With rev-vdW-DF2//r²SCAN+rVV10, we obtain for the ligand transfer F* + AlCl(CH3)2 → CH3* + AlFCl(CH3), which hands CH3 to a top Si atom (originally bonded to 3 O and 1 F) on amorphous SiO2 with 4.1 F per nm² (1.45 nm² cell) (remark: r2SCAN+rVV10 missed its lab check on barriers; a higher saddle may lie on the way; one patch of a glass that a learned potential made) an activation barrier (from the adsorbed state) of 1.23 eV, a transition-state energy (relative to the separated reactants) of 0.58 eV, a reverse barrier (from the adsorbed products) of 1.74 eV and an overall barrier (largest rise from any state to a later one, desorption included) of 1.23 eV. Calculations on the reaction HfCp(NMe2)3 → Hf(C5H5)(NMe2)2* + NMe2* (dissociative adsorption) on bare Si(100), with buckled dimers (p(2×2)) (1.18 nm² cell) with rev-vdW-DF2//r²SCAN+rVV10 (remark: r2SCAN+rVV10 missed its lab check on barriers; a barrierless path may exist; a higher saddle may lie on the way; a lower path may exist; the saddle covers only a later part of the step) yield an activation barrier (from the start of the path) of 0.13 eV, a transition-state energy (relative to the separated reactants) of -1.96 eV, a reverse barrier of 0.62 eV and an overall barrier (largest rise from any state to a later one) of 0.13 eV.